Computed values

We ran DFT (LDA) on Pt4Se7Te (Cm) (-2.4% biaxial strain in the (001) plane) and found that its density of states within about 0.4 eV of the Fermi level is 0.301 states/eV per atom.
When Sc₂Ge₂Te₅ (#164) is calculated with GW (G0W0 from PBE), the calculated smallest direct gap is 1.003 eV.
When NiAg (#166) is calculated with DFT-PBE, the mean Fermi velocity is 3.114 10⁵ m/s.
We ran DFT-r2SCAN on Mo₄S₃Se₃Te₂ (#156) (remark: doubtful: it includes the strain energy of another functional's geometry) and found that its formation energy is -0.66 eV per atom.